Task: estimate the LAK result for B1 magnesium selenide.
Answer: theoretical E_g 2.60 eV
When MgSe (zinc blende, F-43m) is measured, the band gap is 4.05 eV (300 K).

Task: estimate the rMS-RPBEl result for the Pb_Ga defect in Sc2AgGa (Fm-3m, cubic) (1 in 8).
Answer: density of electronic states g(E) within roughly 0.4 eV on either side of the Fermi level 0.723 states/eV per atom

Q: What does r2SCAN give for Cd2OSe (Cmc2_1, orthorhombic)?
A: The volume per atom is 20.3 Å³ per atom.

Task: estimate the r2SCAN result for the marcasite-type osmium ditelluride(100) surface (5.3 Å film).
Answer: surface energy σ 1.72 J m⁻²